When a Gd atom occupying an Al lattice site in cubic InAl₃P₄ (space group P4̄3m, cubic) (atomically ordered alloy) is calculated with hybrid DFT (HSE06), the only thermodynamically stable charge state is 0.00 e.
We ran hybrid DFT (HSE06) on an Al atom occupying a Sb lattice site in monoclinic BiSbTe₃ (space group P2/m, monoclinic) (atomically ordered alloy) (remark: a further charge may be stable; this method missed its lab check) and found that its only thermodynamically stable charge state is 0.00 e.
When a Gd atom occupying an Al lattice site in cubic GaAl₃P₄ (space group P4̄3m, cubic) (atomically ordered alloy) is calculated with DD-RSH-CAM, the only thermodynamically stable charge state is 0.00 e.
When In on Al's site in Al4Sb3As (space group P-43m) (an ordered alloy) is calculated with hybrid DFT (HSE06), the only thermodynamically stable charge state is 0.00 e.